| Compound | Space group | Functional | Remark | Formation energy from the elements [eV/atom] |
|---|---|---|---|---|
| MoWAu₁₀ | #12 | r²SCAN+D3(BJ) | - | 0.31 |
| K₂AuCuS₂ | #12 | DFT-HSE06 | doubtful: it includes the strain energy of another functional's geometry | -0.83 |
| SrCoRuGe₂ | #119 | r²SCAN+rVV10 | - | -0.45 |
| KHCl₂ | #140 | PET-MAD-S 1.6 (machine-learned potential) | - | -1.43 |
| MgCu₂Ga | #123 | DFT (LDA) | - | -0.11 |
| Zr₂Ir | #139 | optPBE-vdW | - | -0.66 |
| ZrMoS₄ | #8 | optB86b-vdW | - | -1.19 |
| NaInSe₂ | #122 | DFT-r2SCAN | - | -1.00 |